Simulation summary

crystal & space group & case & functional & remark & result \\
\hline
tetragonal AlBN$_{2}$ & P-4m2 & under biaxial strain of +2% in the (001) plane & HSE06+BSE & - & index of refraction n at a wavelength of 589 nm accounting for electron-hole attraction 2.142 \\
LiMgPtSb & F-43m & - & PET-MAD-S 1.6 (machine-learned potential) & without LO-TO splitting & top zone-centre optical mode 329 cm^-1 \\